DFT results

r2SCAN+D4 run on HfTe (P-6m2), wavelength: 633, thickness: 10 finished: reflectance at 633 nm = 46 %, plasmonic figure of merit −ε′/ε″ at 633 nm = 0.00, CIE 1976 lightness (L*) = 72, redness (a*) = 2, b* (yellowness/blueness) = -2, CIE 1976 a,b chroma = 3